Computed values

With GGA-PBEsol, we obtain for cubic AuLi3 in Fm-3m (uniaxial strain ∥ [001]: +1.5%) (remark: doubtful: the differences between the cells may be largely numerical noise or rounding) a resistivity times mean free path, ρλ (mean over directions) of 12.10 10⁻¹⁶ Ω m², a resistivity times mean free path, ρλ (in the basal plane) of 12.00 10⁻¹⁶ Ω m² and a resistivity times mean free path, ρλ (along c) of 12.31 10⁻¹⁶ Ω m².